With DFT (r2SCAN), we obtain for an In atom (bonded to 6 O; 3.46 Å from the defect) at interstitial H (charge +1; as a hydroxyl; nearest metals Ga at 2.4 Å, Ga at 2.5 Å, In at 2.7 Å, Ga at 2.8 Å and In at 3.5 Å) in low-density a-InGaZnO<sub>4</sub> (ρ = 5.53 g/cm³) (remark: not checked against measurements; a learned potential made the glass; without the cell's charged background, about 0.2 eV higher per unit of positive charge; with the core hole its sign may differ) an initial-state In 1s binding energy relative to the average for indium in the defect-free film of 0.04 eV and an initial-state In 1s core-level binding energy shift relative to the same atom in the defect-free structure of 0.25 eV. Calculations on an In atom (bonded to 6 O; to 5 O without the defect; 3.65 Å from the defect) at an O vacancy holding one H (charge -1; as H on metal; the missing O was bonded to 1 In, 1 Ga and 2 Zn; nearest metals In at 1.8 Å, Zn at 2.0 Å, Zn at 2.3 Å, Ga at 2.7 Å and Ga at 3.5 Å) in amorphous 2:1:1 indium-gallium-zinc oxide with DFT (r2SCAN) (remark: not checked against measurements; a learned potential made the glass; it may ionize in a larger cell; metals trap two of the electrons, and in HSE06 such forms are almost never as stable as charge +1; without the cell's charged background, about 0.2 eV higher per unit of positive charge; with the core hole its sign may differ) yield an initial-state In 1s binding energy relative to the average for indium in the defect-free film of 0.31 eV and an initial-state In 1s core-level binding energy shift relative to the same atom in the defect-free structure of 0.07 eV.